{"compound": "a 4-layer stack of WSe2 in AbA BaB AcA CaC stacking", "system": "sites lettered from the bottom, anions in capitals", "method": "rev-vdW-DF2", "remark": "not checked against measurements", "lattice constant (fixed at the lone layer's) [Å]": 3.299, "interlayer binding energy (per interface) [meV/Å²]": 22.87, "electrostatic potential step (vacuum above minus below) [mV]": -53.4, "out-of-plane 2D polarization (positive upward) [pC/m]": -0.473}
{"compound": "5-layer stack of WS2 in AbA BcB CbC BcB AbA stacking", "system": "stacking listed bottom to top, anions in uppercase", "method": "optB86b-vdW", "remark": "not checked against measurements", "lattice constant (fixed at the lone layer's) [Å]": 3.168, "interlayer binding energy (per interface) [meV/Å²]": 25.26, "electrostatic potential step (vacuum above minus below) [mV]": 0.0, "out-of-plane 2D polarization (positive upward) [pC/m]": 0.000}